gaseous AlMe2(SiCl3)⁺, doublet, rearranged, cation of: dimethyl(trichlorosilyl)aluminium by ωB97X-D3(BJ) → zero-point energy 2.122 eV
wurtzite GaN (P6_3mc), point defect Si_N, μ_tot(q = 0) = 1 μB, μ_tot(q = -1) = 0 μB by DD-r2SCAN + one-dimensional multiphonon theory with HSE06 coupling (remark: from an extrapolated curve; other routes probably dominate; such values missed their lab check badly, and real capture can be far faster) → direct NMP hole capture cross section, 300 K, charge state -1 9.3e-22 cm²
amorphous In-Ga-Zn oxide (In:Ga:Zn = 2:2:1), interstitial H (charge 0; as H on metal; nearest metals In at 2.3 Å, Ga at 2.3 Å, In at 2.4 Å, Ga at 2.4 Å and Ga at 2.9 Å) by HSE06 on r2SCAN geometries (remark: not checked against measurements; a learned potential made the glass; this form is never the stable one in HSE06) → rms width of the whole ESR spectrum from In, Ga and H hyperfine coupling 31.2 mT, residual In, Ga and H hyperfine-induced ESR width without the dominant nucleus (SD of the full spectrum about its centre) 23.1 mT, normalized participation ratio of the spin density (~170-atom cell) 0.023
AlN (wurtzite), La content 8.33% of cation sites, (0001) film, ε_xx = ε_yy = -2%, single SQS cell (Al44La4N48), lowest unconstrained switching pathway found, 48 f.u. switched by HSE06 on r2SCAN+rVV10 geometries → calculated bandgap energy (at the transition state) 4.3 eV
loss of one H atom from adsorbed H2O to the Ru(10-15) surface, leaving OH* and H*, at an oxygen precoverage of 13.3 atoms per nm², slab cell with a surface area of 1.35 nm² by harmonic transition-state theory on rev-vdW-DF2 (remark: this method missed its lab check on clean surfaces' barriers; the barrier may be too high, as the path starts above the reactants' lowest state; the layer rearranges into a higher form than its reference, and a lower one may exist; the search may have missed a lower arrangement of the layer) → log10 of the reactive sticking probability at 300 °C, assuming no blocking by the layer -13.6
amorphous indium-zinc oxide (1:3 In:Zn), Zn atom (bonded to 4 O; 3.94 Å from the defect) at an O vacancy holding two H (charge +2; as one H on metal and a hydroxyl; the missing O was bonded to 3 In and 1 Zn; nearest metals Zn at 2.1 Å, In at 2.1 Å, In at 2.2 Å, In at 2.7 Å and Zn at 2.8 Å) by DFT-r2SCAN (remark: such values missed their lab check; a learned potential made the glass) → ⁶⁷Zn C_Q -24.1 MHz, EFG tensor asymmetry 0.57
SiI3CH3(ads) → CH3(ads) + SiI3(ads) on Si-terminated t-WSi2(112) by harmonic transition-state theory on r2SCAN+rVV10//rev-vdW-DF2 (remark: the same calculation in rev-vdW-DF2 missed its lab check on barriers; only an estimate, as no saddle converged) → log10 of the forward rate constant in s⁻¹ at 200 °C -1.7, log10 of the forward rate constant in s⁻¹ at 300 °C 1.0, log10 of the forward rate constant in s⁻¹ at 400 °C 2.9, log10 of the reverse rate coefficient in s⁻¹ per surface site at 300 °C, for unit coverages of the reacting species -12.0, common logarithm of the reaction probability per molecule striking the surface from the gas at 300 °C -9.8
In-Ga-Zn oxide (amorphous, 1:2:1 metal atomic ratio), Zn atom (bonded to 4 O at 1.89 to 2.10 Å), defect-free, melt-quenched sample 2 by r2SCAN with semicore states (remark: such values missed their lab check; a learned potential made the glass) → ⁶⁷Zn C_Q 22.9 MHz
reaction cyclo[CCCHCHCHCH]* → CCHCHCHCHC* on Ru/Si-terminated CsCl-type RuSi(110) by RPBE//rev-vdW-DF2 (remark: not checked against measurements) → ΔE of reaction with adsorbates at infinite separation 1.04 eV
surface reaction CHCHCHCHCC* + O* ⟶ CHCCHCHCC* + OH* on the Mo(110) slab by harmonic transition-state theory on r2SCAN+rVV10//rev-vdW-DF2 (remark: the same calculation in rev-vdW-DF2 missed its lab check on barriers; a lower path, on which other bonds change too, may exist) → common logarithm of the rate constant of the forward reaction in s⁻¹ per site, at 200 °C and unit coverages -4.2, common logarithm of the rate constant of the forward reaction in s⁻¹ per site, at 300 °C and unit coverages -1.1, common logarithm of the rate constant of the forward reaction in s⁻¹ per site, at 400 °C and unit coverages 1.0, log10 of the reverse rate coefficient in s⁻¹ per surface site at 300 °C, for unit coverages of the reacting species 0.6
clean CoSi2(111) with the surface stacking sequence Si/Co/Si, F atom (in C4F5; bonded to C; one of 5 alike) of reacted hexafluorobutadiene (split into C4F5 (on Co and Si) and F (on Si)), surface coverage 0.91 nm⁻² by r2SCAN ΔSCF on r2SCAN+rVV10 geometries (remark: not checked against measurements; other products may be lower) → shift in fluorine 1s binding energy, referred to the vacuum level by adding the adsorbate-free surface's work function, from that of C-bonded F lying 1.31 Å from its heavy neighbor in C4F6 vapor -4.19 eV, initial-state part of the F 1s shift (relative to F bonded to C in gaseous C4F6, 1.31 Å from its heavy neighbour, after adding the adsorbate-free surface's work function) -1.53 eV, final-state (screening) part of the F 1s shift (relative to F bonded to C in gaseous C4F6, 1.31 Å from its heavy neighbour, after adding the adsorbate-free surface's work function) -2.66 eV
an isolated pair of neutral Li and Sr atoms, lowest electronic state found, head-on collision, by centre-of-mass energy by scalar-relativistic MP2 (remark: not checked against measurements; less sure, as one determinant describes the pair poorly) → r_min(E = 10 eV) 1.401 Å